DFT results

- ZnMe2 adsorbed on bare TiN(100), coverage 0.86 per nm², intact: rev-vdW-DF2 shortest bond from adsorbate Zn to surface N 2.13 Å